Formula	Space group	Case	Functional	Remark	Surface energy [J/m2]
ZrS (001)	P4/nmm, no. 129	film thickness 21.4 Å	DFT-PBE	doubtful: it includes the strain energy of another functional's geometry	0.2
NiIr2Si6 (100)	I4/mmm, no. 139	film thickness 5.9 Å	DFT-r2SCAN	doubtful: it includes the strain energy of another functional's geometry	1.5
Mg2Li3 (110)	C2/m, no. 12	film thickness 9.1 Å	PBEsol+D3(BJ)	doubtful: it includes the strain energy of another functional's geometry	0.9
Al3Ga2P2As3 (100)	Imm2, no. 44	film thickness 4.0 Å	DFT-PBE	-	0.6
Al5GaTi6 (001)	C2/m, no. 12	film thickness 11.8 Å	PET-MAD-S 1.6 (machine-learned potential)	-	1.9
BaSiN2 (001)	Cmce, no. 64	film thickness 11.5 Å	DFT-PBE	-	1.3
polar orthorhombic HfO2 (100)	Pca21, no. 29	film thickness 7.8 Å	PET-OMAD-S+D3(BJ) (machine-learned potential)	-	1.9
B11 CuTi (001)	-	film thickness 5.8 Å	EAM (force field)	-	1.8
Cd3SSeTe (010)	Imm2, no. 44	film thickness 8.9 Å	DFT-PBE	-	0.2
Al4Ni3 (110)	C2/m, no. 12	film thickness 7.2 Å	DFT-PBE	doubtful: it includes the strain energy of another functional's geometry	1.5
WVSi4 (010)	Cmmm, no. 65	film thickness 11.7 Å	PET-OMAD-S (machine-learned potential)	-	2.5
In2TeS	Pmn21	(100) surface, 8.4 Å film	PW91	doubtful: it includes the strain energy of another functional's geometry	0.0
C3Si (11-20)	R3m, no. 160	film thickness 8.5 Å	DFT-r2SCAN	doubtful: it includes the strain energy of another functional's geometry	2.3
rutile IrO2 (100)	-	film thickness 6.7 Å	DFT-PBE	-	2.0
MnP-type RhGe (001)	-	film thickness 6.5 Å	DFT-r2SCAN	doubtful: it includes the strain energy of another functional's geometry	1.6
HfBaS3 (11-20)	P3m1, no. 156	film thickness 8.9 Å	PET-OMat-S (machine-learned potential)	-	0.0